In4Te3 (R-3m, no. 166) by r2SCAN, from the Fermi surface → mean plasma energy ħω_p from r²SCAN 4.87 eV